When Ru(10-11) with adsorbed cyclo-C(CHCH)CH(O)CHCHCHCH is calculated with r2SCAN+rVV10//rev-vdW-DF2 (remark: the same calculation in rev-vdW-DF2 missed its lab check), the reaction energy to form it from the gases CH₄, H₂O and H₂ is 6.69 eV.

We ran rev-vdW-DF2 on r2SCAN+rVV10 geometries on lone niobium atom on a free-standing one-layer 1T-ZrS₂ membrane with one missing S atom in the top face (remark: not checked against measurements) and found that its crossing barrier from the upper face to the lower face, with the landed adatom as initial state is 1.17 eV and its out-of-plane diffusion barrier across the sheet from the bottom side, from the landing site is 1.98 eV.

We ran PBEsol ΔSCF on r2SCAN+rVV10 geometries on a surface Si atom (bonded to 2 Si and 4 Ti, and to Si of the adsorbate; 0.1 Å above the adsorbate-free surface's top heavy atom) beside reacted SiHCl3 (split into Cl2HSi (on Si and Ti) and Cl (on Ti)) on bare C54-TiSi2(001) (coverage 0.64 per nm²) (remark: its lab check passed, but had no case like this; the thin slab distorts; the surface is metastable, as it has a lower form; other products may be lower) and found that its Si 2p3/2 core-electron binding energy (CEBE) from E_F on a scale anchored to one measured line is 99.55 eV and its Si 2p3/2 chemical shift referenced to the substrate's own Si 2p3/2 line is 0.39 eV.

We ran HSE06 (partly with r2SCAN force constants) + T-matrix and Boltzmann transport on Mn on C's site in 3C-SiC (F-43m) (charge +2, 3 unpaired electrons, Mn relaxed off the site, like an interstitial beside a vacancy, no free-carrier scattering, 1e20 defects/cm³) (remark: the same calculation in r2SCAN missed its lab check on dopants that give free carriers; the defect's scattering is probably a little low; leaves out scattering by the defect's spin or reorientation; may not be converged in the phonon mesh; from a small supercell, whose images affect the defect strongly) and found that its κ_L (300 K, boundary MFP 20 nm) is 26.0 W/m-K, its κ_L (300 K, boundary MFP 100 nm) is 48.7 W/m-K and its κ_L (300 K, boundary MFP 1000 nm) is 74.6 W/m-K.

We ran scalar-relativistic ωB97M-V on an isolated pair of neutral He and Nb atoms (lowest electronic state found, spin-unrestricted) (remark: unlike r2SCAN's) and found that its difference between the numbers of majority- and minority-spin electrons at 1 Å is 3 and its difference between the numbers of majority- and minority-spin electrons at 1.1 Å is 3.

When Mo(C6H6)2 adsorbed on α-cristobalite SiO2(101) with 2.4 OSiMe3 and 2.4 OH per nm² (coverage 0.61 per nm², intact) is calculated with RPBE-D3//r2SCAN+rVV10 (remark: not checked against measurements; one of several forms of this termination), the E_ad (negative values indicate attraction to the surface) is -0.55 eV.

We ran PBEsol (partly with r2SCAN force constants) + T-matrix and Boltzmann transport on Er on Mg's site in MgO (Fm-3m) (charge +1, no free-carrier scattering, 1e20 defects/cm³) (remark: the same calculation in r2SCAN missed its lab check on dopants that give free carriers) and found that its κ_L (300 K, defect mass perturbation only) is 42.6 W/m-K.

When gaseous PCl2(NHMe) (name: dichloro(methylamino)phosphine) is calculated with ωB97X-D3(BJ), the length of the shortest bond between central P and ligand Cl is 2.062 Å, the longest center-to-ligand P–Cl distance is 2.080 Å, the phosphorus–nitrogen distance is 1.654 Å, the Cl–P–Cl angle is 97 degrees, the Cl-P-N bond angle (min.) is 101 degrees and the max. bond angle Cl-P-N is 103 degrees.

We ran HSE06-D3(BJ)//r2SCAN+rVV10 on the reaction Si-H* + RuCpEt(CO)2 → Si-Ru(C5H5)(CO)2* + C2H6 (RuCpEt(CO)2 = dicarbonyl(cyclopentadienyl)(ethyl)ruthenium) on Si(100)-(2×1), with one H on each dimer atom (1.18 nm² cell) (remark: not checked against measurements) and found that its reaction energy with the products still adsorbed, referenced to the separated reactants is -2.31 eV, its energy of the separated products relative to the separated reactants is -2.05 eV and its energy required to desorb the gaseous product is 0.26 eV.

When the loss of F⁻ from CrOF on gas-phase electron attachment to leave neutral CrO is calculated with PBE0-D3(BJ)//ωB97X-D3(BJ) (remark: not checked against measurements), the minimum energy thermochemically required for the reaction at 0 K is 2.20 eV.

When MgAu₂Ga (P6₃/mmc) is calculated with DFT (r2SCAN) (remark: not checked against measurements), the ballistic conductance per unit area across the (0001) plane is 0.357 ×10¹⁵ S/m², the ballistic conductance per unit area across the (10-10) plane is 0.610 ×10¹⁵ S/m², the ballistic conductance per unit area across the (11-20) plane is 0.582 ×10¹⁵ S/m², the ballistic conductance per unit area across the (10-11) plane is 0.584 ×10¹⁵ S/m² and the average Sharvin conductance per unit area over all plane orientations is 0.532 ×10¹⁵ S/m².

When Sb on Si's site in zinc-blende SiGe (F-43m) (an ordered alloy, in its lowest form at each charge) is calculated with DFT (r2SCAN) (remark: not checked against measurements), the relaxation volume for q = +1, E_F at the VBM is 13.9 Å3, the V_rel (q = +1, E_F = CBM) is 11.1 Å3, the strain derivative of the defect formation energy, dE_f/dε, for biaxial tension in the (001) plane, q = +1, E_F at the VBM is -95 meV/% and the rate of change of formation energy with axial tensile strain, stress applied along [110] only, charge +1, electron chemical potential at the valence band maximum is -46 meV/%.